| Compound | Space group | Case | Method | Remark | Result | experimental value |
|---|---|---|---|---|---|---|
| β-Hg2MoO4 | - | [001] axis strained uniaxially by +2.4% | rev-vdW-DF2 | - | orientationally averaged effective hole mass (harmonic average) 0.785 m_e | - |
| InAl3As3Sb | Ima2 | - | LAK | - | orientationally averaged effective hole mass (harmonic average) 0.248 m_e | - |
| Li2ZnTiH8 | P-1 | [001] axis strained uniaxially by +3% | PBEsol | - | orientationally averaged effective hole mass (harmonic average) 1.142 m_e; E_strain 0.124 meV/atom; uniaxial stress (+ tensile, − compressive) 0.446 GPa | - |
| ScGa2Al5N8 | P-42m | - | PBE | doubtful | orientationally averaged effective hole mass (harmonic average) 3.711 m_e | - |
| InAl4As4Sb | Imm2 | +1.2% uniaxial strain along [100] | LDA | - | orientationally averaged effective hole mass (harmonic average) 0.184 m_e; E_strain 1.010 meV/atom; uniaxial stress (+ tensile, − compressive) 1.108 GPa | - |
| TiSiO4 | C2 | under biaxial strain of +1% in the (001) plane | MS2 | doubtful | orientationally averaged effective hole mass (harmonic average) 1.885 m_e | - |
| 15R-SiC | R3m | +1% biaxial strain in the (0001) plane, other dimensions held | BLYP+D3(BJ) | - | orientationally averaged effective hole mass (harmonic average) 0.634 m_e | unstrained SiC (α, P63mc): hole mass = 1 m_e (weighted average) |
| Sn2GeSi3N8 | Pm | under biaxial strain of -1% in the (001) plane | PBEsol | doubtful | orientationally averaged effective hole mass (harmonic average) 3.685 m_e | - |
| chalcopyrite ZnGeP2 | I-42d | - | WC | - | orientationally averaged effective hole mass (harmonic average) 0.197 m_e | hole mass = 0.5 m_e (260 to 430 K, transport) |
| WMoSe3Te | P3m1 | - | PBE+D3(BJ) | - | orientationally averaged effective hole mass (harmonic average) 1.078 m_e | - |
| akimotoite (MgSiO3) | R-3 | under biaxial strain of -2% in the (0001) plane | PBEsol | doubtful | orientationally averaged effective hole mass (harmonic average) 2.843 m_e | - |
| Be2TeS | P-4m2 | - | LDA | - | orientationally averaged effective hole mass (harmonic average) 0.329 m_e | - |
| In3GaS6 | R3 | -1.5% biaxial strain in the (0001) plane | r2SCAN | - | orientationally averaged effective hole mass (harmonic average) 0.646 m_e; E_strain 4.939 meV/atom; mean in-plane stress σ∥ (positive = tensile) -2.557 GPa | - |
| MgZnAl4Te8 | F-43m | - | PBEsol | - | orientationally averaged effective hole mass (harmonic average) 0.409 m_e; modulus of rigidity (Hill average) 21.46 GPa; Hill Young's modulus EH 56.63 GPa; elastic stiffness coefficient c11 67.64 GPa; elastic stiffness coefficient c12 44.46 GPa | - |
| Li2AgAl3O6 | C2/m | under biaxial strain of -2.4% in the (001) plane | PBE+D3(BJ) | doubtful | orientationally averaged effective hole mass (harmonic average) 4.116 m_e | - |
| MoS2 | - | sheet | PBE | - | orientationally averaged effective hole mass (harmonic average) 0.566 m_e | - |
| InAlPAs | Pmm2 | strained +1.5% in shear between [100] and [001] | rSCAN | - | orientationally averaged effective hole mass (harmonic average) 0.228 m_e; E_strain 0.866 meV/atom; shear stress τ 0.769 GPa | - |
| HfZrGe2S8 | P2 | - | PBEsol | doubtful: it relaxed to a cell whose proportions differ from the given one's by over 8% | orientationally averaged effective hole mass (harmonic average) 0.758 m_e | - |
| Pb2HfTiO6 | Fm-3m | - | mBJ | - | orientationally averaged effective hole mass (harmonic average) 0.553 m_e | - |
| LaCuSTe | P21/c | under biaxial strain of -1.5% in the (010) plane | PBE+D3 | - | orientationally averaged effective hole mass (harmonic average) 0.279 m_e; E_strain 3.851 meV/atom; mean in-plane stress σ∥ (positive = tensile) -1.848 GPa | - |
| Y3In5N8 | Cmm2 | under biaxial strain of -2.4% in the (001) plane | PBE | - | orientationally averaged effective hole mass (harmonic average) 0.615 m_e | - |
| PbMg3S4 | R3m | at 1 GPa | BLYP | doubtful | orientationally averaged effective hole mass (harmonic average) 2.305 m_e | - |
| cotunnite-type SrH2 | - | under biaxial strain of -1.2% in the (001) plane | TPSS | - | orientationally averaged effective hole mass (harmonic average) 3.489 m_e | - |
| ScLuAl2O6 | P-3m1 | - | rSCAN | - | orientationally averaged effective hole mass (harmonic average) 1.108 m_e | - |